{"compound": "WNiBe", "space_group": "Imma, no. 74", "system": "(121) surface plane, without spin polarization", "method": "r2SCAN", "electron work function [eV]": 4.74}
{"compound": "Nb6O", "space_group": "C2/m, no. 12", "system": "(13-1) surface plane", "method": "r2SCAN", "electron work function [eV]": 4.42}
{"compound": "PdSn2", "space_group": "Fm-3m, no. 225", "system": "(110) surface plane", "method": "r2SCAN", "electron work function [eV]": 4.47}
{"compound": "Ti5PbC4", "space_group": "P6_3/mmc, no. 194", "system": "(0001) surface plane", "method": "r2SCAN", "electron work function [eV]": 4.73}
{"compound": "CaCo2Pt2", "space_group": "I4/mmm", "system": "(103) surface", "method": "r2SCAN", "electron work function [eV]": 4.12}
{"compound": "La2Ni2Ir", "space_group": "Cmce", "system": "(010) surface, no spin", "method": "r2SCAN", "electron work function [eV]": 2.63}
{"compound": "MoBe2", "space_group": "Fd-3m, no. 227", "system": "(211) surface plane", "method": "r2SCAN", "electron work function [eV]": 4.39}
{"compound": "marcasite cobalt pernitride", "system": "(101) surface plane", "method": "r2SCAN", "electron work function [eV]": 4.31}